ordered Ge$_{0.5}$Sn$_{0.5}$HfC (space group I$\bar{4}$m2, tetragonal)
functional: DFT-PBEsol
density of states within about 0.2 eV of the Fermi energy: 0.458 states/eV per atom

Zr$_6$Ge$_2$N (space group P$\bar{3}$1m, trigonal)
functional: OFR2
density of states within about 0.2 eV of the Fermi energy: 0.753 states/eV per atom

RhLiSi$_2$ (space group P2$_1$/m, monoclinic), in the MgRhSi$_2$ lattice
functional: DFT-r2SCAN
density of states within about 0.2 eV of the Fermi energy: 0.293 states/eV per atom

InNi$_2$Pd (space group I$\bar{4}$m2, tetragonal)
functional: optB86b-vdW+SOC
density of states within about 0.2 eV of the Fermi energy: 1.210 states/eV per atom

Si$_7$C (space group Pm, monoclinic), +3% (100) biaxial strain
functional: DFT-PBEsol
density of states within about 0.2 eV of the Fermi energy: 0.093 states/eV per atom
total energy per atom referenced to zero strain: 22.39 meV/atom
mean in-plane stress σ$_∥$ (positive = tensile): 6.627 GPa

WCoAs$_2$ (space group P6$_3$/mmc, hexagonal)
functional: rSCAN
density of states within about 0.2 eV of the Fermi energy: 0.501 states/eV per atom

Cu3Au-type InPt$_3$, +1.6% axial strain along [110] at fixed cross-section
functional: DFT-HSE06
density of states within about 0.2 eV of the Fermi energy: 0.533 states/eV per atom
mean magnitude of the group velocity on the Fermi surface: 5.558 10⁵ m/s

USi$_3$ (uranium trisilicide) (space group Pm$\bar{3}$m, cubic), +1% (001) biaxial strain
functional: DFT-PBEsol
density of states within about 0.2 eV of the Fermi energy: 0.789 states/eV per atom
mean magnitude of the group velocity on the Fermi surface: 4.280 10⁵ m/s
total energy per atom referenced to zero strain: 2.861 meV/atom
mean in-plane stress σ$_∥$ (positive = tensile): 2.820 GPa

PdSe2 (space group Pnnm)
functional: DFT-r2SCAN
density of states within about 0.2 eV of the Fermi energy: 0.557 states/eV per atom

ScTaRuIn (space group P4mm)
functional: SCAN
density of states within about 0.2 eV of the Fermi energy: 0.756 states/eV per atom
mean magnitude of the group velocity on the Fermi surface: 2.329 10⁵ m/s

Zr$_2$Si (dizirconium silicide) (space group I4/mcm, tetragonal), ε_[110] = +1.2%, uniaxial
functional: DFT-r2SCAN
density of states within about 0.2 eV of the Fermi energy: 0.455 states/eV per atom
total energy per atom referenced to zero strain: 1.728 meV/atom
uniaxial stress (tension positive): 2.443 GPa

NiPdScLi (space group F$\bar{4}$3m, cubic), in the MgScPdNi lattice
functional: r2SCAN-L
density of states within about 0.2 eV of the Fermi energy: 0.534 states/eV per atom
mean magnitude of the group velocity on the Fermi surface: 4.697 10⁵ m/s
maximum site-projected spin moment: 0.013 Bohr magnetons

Ni2In3 (space group P-3m1), +1.5% uniaxial strain along [11-20]
functional: DFT-r2SCAN
density of states within about 0.2 eV of the Fermi energy: 0.321 states/eV per atom
total energy per atom referenced to zero strain: 1.573 meV/atom
uniaxial stress (tension positive): 1.876 GPa

AlNb$_2$N (space group P6$_3$/mmc, hexagonal), -2.4% (10$\bar{1}$0) biaxial strain
functional: DFT-r2SCAN
density of states within about 0.2 eV of the Fermi energy: 0.257 states/eV per atom
total energy per atom referenced to zero strain: 18.33 meV/atom
mean in-plane stress σ$_∥$ (positive = tensile): -8.649 GPa

GaNiRu$_2$Zr$_4$ (space group R$\bar{3}$m, rhombohedral), ε_[0001] = -0.8%, uniaxial
functional: DFT-PBEsol
density of states within about 0.2 eV of the Fermi energy: 0.803 states/eV per atom
total energy per atom referenced to zero strain: 0.490 meV/atom
uniaxial stress (tension positive): -0.990 GPa

Au$_2$Mo$_3$V (space group P1, triclinic), in the Nb$_3$VAu$_2$ lattice
functional: DFT-HSE06
density of states within about 0.2 eV of the Fermi energy: 0.504 states/eV per atom

C11b AlCr$_2$, +1.5% axial strain along [001] at fixed cross-section
functional: DFT-PBEsol
density of states within about 0.2 eV of the Fermi energy: 0.868 states/eV per atom
mean magnitude of the group velocity on the Fermi surface: 2.717 10⁵ m/s
total energy per atom referenced to zero strain: 2.495 meV/atom
uniaxial stress (tension positive): 4.352 GPa

Mo4GaGeC2 (space group P-6m2)
functional: AM05
density of states within about 0.2 eV of the Fermi energy: 0.524 states/eV per atom

NbHfSr$_2$S$_6$ (space group P4/mmm, tetragonal)
functional: r2SCAN+rVV10
density of states within about 0.2 eV of the Fermi energy: 0.220 states/eV per atom

Cu$_3$BaO$_4$ (space group Cmmm, orthorhombic), ε_[100] = -0.75%, uniaxial
functional: DFT-PBEsol
density of states within about 0.2 eV of the Fermi energy: 0.337 states/eV per atom
spin polarisation near the Fermi level: 2.16 %
uniaxial stress (tension positive): -1.517 GPa

Co$_3$FeSi$_2$ (space group C2/m, monoclinic)
functional: PBEsol+SOC
density of states within about 0.2 eV of the Fermi energy: 0.914 states/eV per atom
maximum site-projected spin moment: 2.407 Bohr magnetons
maximum on-site orbital magnetic moment (absolute value): 0.061 Bohr magnetons

SnNi$_6$Sr$_2$ (space group C2/m, monoclinic), +1% axial strain along [100] at fixed cross-section
functional: r2SCAN+SOC
density of states within about 0.2 eV of the Fermi energy: 0.880 states/eV per atom

Cu$_3$Ti$_2$ (space group P4/nmm, tetragonal), under +1.12% shear between [100] and [001]
functional: SOGGA
density of states within about 0.2 eV of the Fermi energy: 0.484 states/eV per atom
spin polarisation near the Fermi level: -5.53 %
maximum site-projected spin moment: 0.242 Bohr magnetons

SnCoIrMn (space group F$\bar{4}$3m, cubic), ε_[110] = -2%, uniaxial
functional: DFT-r2SCAN
density of states within about 0.2 eV of the Fermi energy: 0.270 states/eV per atom
mean magnitude of the group velocity on the Fermi surface: 6.497 10⁵ m/s
spin polarisation near the Fermi level: 61.06 %
maximum site-projected spin moment: 3.642 Bohr magnetons